First-principles data

## C38H40Cl6N6O2S2 (P-1, no. 2), P = 2 GPa
HSE06+D3(BJ) results
calculated band gap: 1.01 eV

## K2Ga2As3 (P21/c)
HSE06 results
calculated band gap: 1.83 eV

## Al3B2As5 (Imm2, no. 44)
PET-OMAD-S (machine-learned potential) results
lowest optical phonon at the zone centre (negative if imaginary): 70.88 cm⁻¹

## NaZnSb (P4/nmm), +1.5% biaxial strain in the (001) plane
LDA results
density of states within about 0.2 eV of the Fermi level: 0.156 states/eV per atom
energy relative to the unstrained cell: 2.733 meV/atom
mean in-plane stress, positive in tension: 1.109 GPa